Calculated properties

MoSnO4 [P213], +1.5% biaxial strain in the (001) plane by PBEsol -> lowest optical phonon frequency at Γ (imaginary shown as negative) 42.84 cm^-1, average high-frequency dielectric constant 4.629, static refractive index n(0) averaged over directions 2.152